RhLaP in P6_3/mmc, (11-20) face, 6.1 Å thick | MS1 | work function Φ: 3.22 eV
In4Mg4Ba5 in C2/m, (1 0 1) face, 4.7 Å thick | HSE06 | work function Φ: 2.22 eV
SnAuMg2 in P4/mmm, (1 1 0) face, 6.9 Å thick | HSE06 | work function Φ: 4.15 eV
AgPtRu2 in R3m, (11-20) face, 4.1 Å thick | r2SCAN | work function Φ: 4.58 eV